First-principles data

Task: estimate the r²SCAN result for Ti₃Tl₂B₄ (space group #166).
Answer: density 8.50 g/cc, E_coh per atom 5.45 eV/atom and total DOS at the Fermi energy 0.474 per eV per atom

Task: estimate the an estimate of Ce³⁺'s light (r2SCAN+U ΔSCF and a learned potential's force constants, scaled to measurement) result for GAG garnet.
Answer: predicted energy of the 5d–4f luminescence of Ce³⁺ 2.19 eV

Q: What does r2SCAN+rVV10 give for Na₅Sr₅Sm₆SbS₁₅ (space group #119)?
A: The density is 4.28 g/cc and the energy relative to competing phases is 57 meV atom⁻¹.

Q: What does r²SCAN give for TaW₂Mo₂ (space group #129)?
A: The volume per atom is 16 Å3/atom.

Q: What does r²SCAN give for NiCuAl₃ (space group #164)?
A: The rigidity modulus is 69 GPa and the Young's modulus is 177 GPa.

Task: estimate the r²SCAN result for LiCuAlBS₄ (space group #7).
Answer: energy of the next band above the CBM at the same k-point, relative to the CBM 0.96 eV, closest approach in energy of the top valence band to the next lower band around the VBM 0.00 eV, smallest principal effective mass of holes 1.72 m₀, effective hole mass m_h* along the direction of largest mass 3.90 m₀, absolute VBM offset between spin channels 0.00 eV and energy separation to the next band at the valence band maximum 0.01 eV

Task: estimate the r²SCAN result for MgPdTeO₆ (0001) (space group #149).
Answer: specific surface energy 0.7 J/m²

Q: What does r2SCAN+U give for olivine-type beryllium aluminum oxide?
A: The net spin moment is 0.0 μ_B/atom.

Task: estimate the r2SCAN+rVV10 result for RbAlSe2 (space group C2/c).
Answer: volume per atom 31 Å3/atom

Task: estimate the derived from HSE06, and from the study of a defect (r2SCAN, against HSE06's band edges) result for interstitial H in CaNb2O6 (space group Pbcn).
Answer: energy of formation of singly positively charged hydrogen with the Fermi energy at the hydrogen donor level 1.77 eV

Task: estimate the r²SCAN result for HfRu(CN)6 (space group Fm-3m).
Answer: volume per atom 22 Å3/atom

Q: What does r²SCAN give for Ru₂O₅ (201̄) (space group #15)?
A: The specific surface energy is 1.1 J/m².

Q: What does r²SCAN give for YTc₂ (space group #227)?
A: The density is 8.55 g/cc, the energy relative to competing phases is 31 meV atom⁻¹, the E_coh per atom is 5.69 eV/atom and the total DOS at the Fermi energy is 1.13 per eV per atom.

Q: What does r2SCAN+U give for Ni₇Ga₂O₁₀ (space group #2)?
A: The volume per atom is 10 Å3/atom.

Task: estimate the r²SCAN result for a H interstitial defect (Hᵢ) in MoTcGe₂Si₂ (space group #14).
Answer: binding energy of an extra hydrogen atom to the host lattice -1.13 eV, ΔV on adding one H atom 3.0 Å3 and ΔM_tot of the cell on adding one H atom 0.00 μ_B

Q: What does r2SCAN+rVV10 give for CoTe₃ (space group #14)?
A: The density is 7.68 g/cc, the energy relative to competing phases is 41 meV atom⁻¹, the E_coh per atom is 3.23 eV/atom and the total DOS at the Fermi energy is 0.39 per eV per atom.